When Hf₂TiC₂N [P3̄m1] is calculated with r2SCAN, the formation energy is -1.41 eV per atom. When HfTiSi₂ [P4/mmm] is calculated with PET-OMat-S (machine-learned potential), the formation energy is -0.46 eV per atom. We ran PBEsol on AgScS2 [R-3m] and found that its formation energy is -1.22 eV per atom. When half-Heusler TiNiSn [F4̄3m] is calculated with PBEsol, the formation energy is -0.59 eV per atom. When SnGe₄Pb [I4̄m2] is calculated with r2SCAN, the formation energy is 0.13 eV per atom. When SbPS₄ [I4̄] is calculated with PET-MAD-S 1.6 (machine-learned potential), the formation energy is -0.17 eV per atom. We ran PBEsol on Hf₂VN₃ [P3̄m1] (remark: doubtful) and found that its formation energy is -1.60 eV per atom. We ran PBEsol on HgAs₂O₆ [P3̄1m] and found that its formation energy is -1.13 eV per atom. We ran PBEsol on Ti₂HfC₂N [I4mm] and found that its formation energy is -1.24 eV per atom. When HfF2 [I4/mmm] is calculated with r2SCAN, the formation energy is -2.43 eV per atom. We ran PBEsol on TiNbN₂ [P6̄m2] and found that its formation energy is -1.50 eV per atom. When cubic CsK₂Sb is calculated with PET-MAD-S 1.6+D3(BJ) (machine-learned potential), the formation energy is -0.62 eV per atom.